Simulation summary

| Formula | Space group | Functional | Result | observed |
|---|---|---|---|---|
| Mn3CrS3Cl3 | C2/m, #12 | DFT (PBE) | density 3.27 g/cm³; energy above competing phases 57 meV/atom; cohesive energy 3.75 eV/atom | - |
| magnesium dihydroxide | P31m, #157 | r²SCAN+D3 | density 2.56 g/cm³; energy above competing phases 69 meV/atom | Mg(OH)2 (hexagonal, P-3m1): density 2.36 g/cm³ (298 K) |